First-principles data

formula  symmetry  method  result
MnTl₂CsBr₅  I4/mcm  r2SCAN+U+rVV10  net moment 0.00 μB per atom
Sc4Sb2AsTe  P2/m  DFT-r2SCAN  bulk modulus 75 GPa